Simulation summary

Calculations on CaPdAuAg (I4̄m2, #119) with PET-MAD-S 1.6 (machine-learned potential) yield a shear modulus (Hill average) of 24.18 GPa, a Young's modulus (Hill average) of 66.06 GPa, an elastic constant C11 of 108.6 GPa, an elastic constant C12 of 61.54 GPa, an elastic constant C13 of 76.99 GPa and an elastic constant C33 of 90.63 GPa.
Calculations on SbSeCl (C2/m) (+3% biaxial strain in the (100) plane) with PET-MAD-S 1.6+D3(BJ) (machine-learned potential) (remark: without LO-TO splitting) yield a top optical phonon of 224 cm-1.
Calculations on ScNiF₆ (R3̄, #148) with PBEsol+DMFT yield a calculated band gap of 5.14 eV.
Calculations on CsK₃AuCl₃ (Pm3̄m, #221) ((111) plane strained biaxially by +3%) with r2SCAN yield a lowest optical phonon at the zone centre (negative if imaginary) of 18.69 cm⁻¹, a mean electronic relative permittivity of 2.553, a long-wavelength refractive index (mean over directions) of 1.598 and a birefringence (extraordinary less ordinary index) of -0.005.
Calculations on rocksalt HfN (applied [110]–[001] shear of +5.4%) with r2SCAN yield a lowest optical phonon at the zone centre (negative if imaginary) of 484.4 cm⁻¹, an electron-phonon coupling constant λ of 0.930 and an electrons' mean free path at 300 K of 4.538 nm.
With HSE06, we obtain for TaNbP2 (Pmm2) (+1.5% biaxial strain in the (010) plane) a density of states within about 0.2 eV of the Fermi level of 0.081 states/eV per atom, an energy relative to the unstrained cell of 7.367 meV/atom and a mean in-plane stress, positive in tension of 5.037 GPa.
Calculations on InAl4AsSb4 (R3m) (-0.75% uniaxial strain along [11-20]) with r2SCAN yield a mean transverse strain of 0.184 %.
Calculations on Hg₂Br₃I (Cm, #8) (P = 2 GPa) with SevenNet-l3i5+D3(BJ) (machine-learned potential) (remark: without LO-TO splitting) yield a top optical phonon of 187 cm-1.